First-principles data

GGA-PBEsol gives F_i^0 in Mg2HgZnS4 (space group P3m1) (32-site supercell, all Δμ = 0 relative to the elemental phases) a defect formation energy of -2.1 eV.